Calculated properties

Q: What does derived from HSE06, and from the study of doping limits (r2SCAN, against HSE06's band edges) give for perovskite LaLuO$_{3}$?
A: The separation of the n-type and p-type Fermi-level pinning energies is 4.62 eV.

Task: estimate the derived from HSE06, and from the study of doping limits (r2SCAN, against HSE06's band edges) result for perovskite SrGeO$_{3}$.
Answer: separation of the n-type and p-type Fermi-level pinning energies 2.83 eV

Q: What does derived from HSE06, and from the study of doping limits (r2SCAN, against HSE06's band edges) give for Sr$_{2}$MgTeO$_{6}$ (C2/m, monoclinic)?
A: The separation of the n-type and p-type Fermi-level pinning energies is 3.24 eV.

Q: What does derived from HSE06, and from the study of doping limits (r2SCAN, against HSE06's band edges) give for Nd$_{3}$N$_{2}$SeBr (Pnma, orthorhombic)?
A: The separation of the n-type and p-type Fermi-level pinning energies is 0.66 eV.

Q: What does derived from HSE06, and from the study of doping limits (r2SCAN+rVV10, against HSE06's band edges) give for B3 AlP?
A: The separation of the n-type and p-type Fermi-level pinning energies is 3.37 eV.

Task: estimate the derived from HSE06, and from the study of doping limits (r2SCAN+rVV10, against HSE06's band edges) result for CuAu-ordered InAlAs2 (P-4m2).
Answer: separation of the n-type and p-type Fermi-level pinning energies 2.31 eV

Q: What does derived from HSE06, and from the study of doping limits (r2SCAN, against HSE06's band edges) give for beta-HgCrO$_{4}$?
A: The separation of the n-type and p-type Fermi-level pinning energies is 1.41 eV.

Q: What does derived from HSE06, and from the study of doping limits (r2SCAN+rVV10, against HSE06's band edges) give for Cu$_{2}$ZnGeTe$_{3}$S (Cm, monoclinic)?
A: The separation of the n-type and p-type Fermi-level pinning energies is 0.58 eV.